First-principles data

Calculations on Mg₂TaN₃ (C2/m, monoclinic) with PET-MAD-S 1.6+D3(BJ) (machine-learned potential) yield a B_0 of 193 GPa.

With HSE, we obtain for AgCuAl (Cc, monoclinic) a computed electronic band gap of 0.00 eV.

With r²SCAN, we obtain for Hg4Be3Se2Te5 (R3m) a crystal density of 6.855 g/cc, an average distance from each atom to its closest neighbor of 2.524 Å, a unit-cell edge length a of 4.266 Å, a lattice constant c of 74.94 Å and an average of the 4 shortest interatomic distances from the Be site of 2.505 Å.

Experimentally, unstrained SrRuO3 (orthorhombic perovskite, Pnma) has a saturation moment per atom of 0.28 μB. Calculations on tetragonal perovskite SrRuO₃ (I4/mcm, tetragonal) (+2% uniaxial strain along [001], other dimensions held) with AM05 yield a net magnetic moment μ of 0.33 μB per atom.